When monoclinic FrAgF5 in C2/m, No. 12 (+2% biaxial strain in the (010) plane) is calculated with r²SCAN+SOC, the density of states within about 0.2 eV of the Fermi energy is 0.074 states/eV per atom. When tetragonal LaTi2Zn in P4/mmm, No. 123 (on the lattice of LaSc2Zn) is calculated with r²SCAN+D3(BJ)-ATM (remark: doubtful), the density of states within about 0.2 eV of the Fermi energy is 1.323 states/eV per atom. We ran WC on orthorhombic MgIr3 in Imm2, No. 44 and found that its density of states within about 0.2 eV of the Fermi energy is 0.475 states/eV per atom and its avg. Fermi velocity v_F is 5.486 10⁵ m/s. When orthorhombic NbMoB2 in Pmc21, No. 26 is calculated with HSE, the density of states within about 0.2 eV of the Fermi energy is 0.337 states/eV per atom. When tetragonal AuO in P42/mmc, No. 131 is calculated with GGA-PBEsol, the density of states within about 0.2 eV of the Fermi energy is 0.371 states/eV per atom, the avg. Fermi velocity v_F is 4.250 10⁵ m/s, the shear modulus (VRH average) is 12.37 GPa, the isotropic Young's modulus in the Voigt–Reuss–Hill (VRH) scheme is 36.11 GPa, the elastic tensor component C11 is 183.4 GPa and the elastic tensor component C12 is 112.1 GPa. When monoclinic SbAlB2P4 in Pm, No. 6 is calculated with r²SCAN, the density of states within about 0.2 eV of the Fermi energy is 0.144 states/eV per atom. When tetragonal LaPt2Mg2 in P4/mmm, No. 123 is calculated with vdW-DF3-opt2, the density of states within about 0.2 eV of the Fermi energy is 0.510 states/eV per atom. We ran r²SCAN on hexagonal ZrCuSn in P63mc, No. 186 and found that its density of states within about 0.2 eV of the Fermi energy is 0.349 states/eV per atom. When rhombohedral Y2Ru3Cu in R-3m, No. 166 is calculated with HSE, the density of states within about 0.2 eV of the Fermi energy is 0.579 states/eV per atom. We ran HSE on tetragonal CrNi4 in I4/m, No. 87 and found that its density of states within about 0.2 eV of the Fermi energy is 0.645 states/eV per atom, its shear modulus (VRH average) is 91.43 GPa, its isotropic Young's modulus in the Voigt–Reuss–Hill (VRH) scheme is 243.5 GPa, its elastic tensor component C11 is 334.6 GPa, its elastic tensor component C12 is 161.5 GPa and its elastic tensor component C13 is 216.7 GPa. We ran HSE on tetragonal CuAg2Sn in I4/mmm, No. 139 and found that its density of states within about 0.2 eV of the Fermi energy is 0.235 states/eV per atom, its shear modulus (VRH average) is 13.74 GPa, its isotropic Young's modulus in the Voigt–Reuss–Hill (VRH) scheme is 39.16 GPa, its elastic tensor component C11 is 98.95 GPa, its elastic tensor component C12 is 97.88 GPa and its elastic tensor component C13 is 69.61 GPa. We ran r²SCAN+D3(BJ) on Sc2Pt3Al in R-3m and found that its density of states within about 0.2 eV of the Fermi energy is 0.454 states/eV per atom. When rhombohedral Nb2WMo4 in R3m, No. 160 is calculated with MS2, the density of states within about 0.2 eV of the Fermi energy is 0.470 states/eV per atom. We ran rMS-RPBEl on dhcp Pd in P63/mmc (+0.8% uniaxial strain along [11-20]) and found that its density of states within about 0.2 eV of the Fermi energy is 2.072 states/eV per atom, its avg. Fermi velocity v_F is 2.478 10⁵ m/s, its strain energy per atom is 0.307 meV per atom and its uniaxial stress σ (positive in tension) is 0.639 GPa. We ran GGA-PBEsol on orthorhombic Ta2Pd in Fmmm, No. 69 and found that its density of states within about 0.2 eV of the Fermi energy is 0.742 states/eV per atom, its avg. Fermi velocity v_F is 4.571 10⁵ m/s, its shear modulus (VRH average) is 67.20 GPa, its isotropic Young's modulus in the Voigt–Reuss–Hill (VRH) scheme is 182.9 GPa, its free-carrier plasma energy averaged over all directions is 5.776 eV and its direction-averaged ρλ is 8.346 10⁻¹⁶ Ω m². When tetragonal HfTa2Mo in P4/mmm, No. 123 (on the lattice of TiTa2Mo) is calculated with LDA (VWN)+SOC, the density of states within about 0.2 eV of the Fermi energy is 1.191 states/eV per atom and the avg. Fermi velocity v_F is 4.460 10⁵ m/s. We ran HSEsol on Lu3Zn2Ga in P4/mmm (on the lattice of Y3Zn2Ga) and found that its density of states within about 0.2 eV of the Fermi energy is 0.480 states/eV per atom. We ran HSE on Heusler HfPd2Sn (+0.8% biaxial strain in the (001) plane) and found that its density of states within about 0.2 eV of the Fermi energy is 0.303 states/eV per atom, its avg. Fermi velocity v_F is 6.255 10⁵ m/s, its strain energy per atom is 0.078 meV per atom and its mean biaxial stress (tension positive) is 0.135 GPa. When HgSnSe in Cmme (+2% biaxial strain in the (001) plane, other dimensions held) is calculated with DFT-LDA, the density of states within about 0.2 eV of the Fermi energy is 0.127 states/eV per atom and the mean biaxial stress (tension positive) is 2.543 GPa. When tetragonal ordered TiCd0.75Hg0.25 in I4/mmm, No. 139 is calculated with HSE, the density of states within about 0.2 eV of the Fermi energy is 0.431 states/eV per atom, the spin polarization near E_F is 13.55 % and the maximum spin magnetic moment on a single atom is 1.205 Bohr magnetons. We ran DFT-LDA on hexagonal ordered Sn0.5Ge0.5N in P63/mmc, No. 194 and found that its density of states within about 0.2 eV of the Fermi energy is 0.090 states/eV per atom. When orthorhombic ordered W0.5Mo0.5Pt in Pmmm, No. 47 is calculated with HSE, the density of states within about 0.2 eV of the Fermi energy is 0.553 states/eV per atom and the avg. Fermi velocity v_F is 5.624 10⁵ m/s. We ran SCAN on LaAg5 in F-43m and found that its density of states within about 0.2 eV of the Fermi energy is 0.552 states/eV per atom. When cubic HfV4W in F-43m, No. 216 (on the lattice of TiV4W) is calculated with HSE, the density of states within about 0.2 eV of the Fermi energy is 1.135 states/eV per atom. We ran GGA-PBEsol on ZnNbPt2 in P4/mmm and found that its density of states within about 0.2 eV of the Fermi energy is 0.371 states/eV per atom. We ran r²SCAN on cubic NbNi5 in F-43m, No. 216 (at 4 GPa) and found that its density of states within about 0.2 eV of the Fermi energy is 0.698 states/eV per atom. We ran r²SCAN on orthorhombic Sc2HfTe4 in Cmmm, No. 65 (+2% biaxial strain in the (001) plane) and found that its density of states within about 0.2 eV of the Fermi energy is 0.628 states/eV per atom, its strain energy per atom is 7.303 meV per atom and its mean biaxial stress (tension positive) is 1.988 GPa. We ran r²SCAN on rhombohedral Y3N2 in R-3m, No. 166 (on the lattice of Sc3N2) and found that its density of states within about 0.2 eV of the Fermi energy is 0.557 states/eV per atom. We ran r²SCAN+SOC on AuNi3 in Pm-3m and found that its density of states within about 0.2 eV of the Fermi energy is 1.401 states/eV per atom, its maximum spin magnetic moment on a single atom is 0.702 Bohr magnetons and its max. abs. orbital moment on a single atom is 0.042 Bohr magnetons. We ran HSE on V4NiPd in Cmmm (-3% biaxial strain in the (001) plane) and found that its density of states within about 0.2 eV of the Fermi energy is 0.702 states/eV per atom, its strain energy per atom is 11.07 meV per atom and its mean biaxial stress (tension positive) is -4.222 GPa. When AgAl4 in C2/m is calculated with r²SCAN, the density of states within about 0.2 eV of the Fermi energy is 0.333 states/eV per atom, the free-carrier plasma energy averaged over all directions is 9.141 eV and the direction-averaged ρλ is 7.649 10⁻¹⁶ Ω m². We ran DFT-LDA on hexagonal La2PdCuGe2 in P-6m2, No. 187 (+1.6% uniaxial strain along [1-100]) and found that its density of states within about 0.2 eV of the Fermi energy is 0.638 states/eV per atom.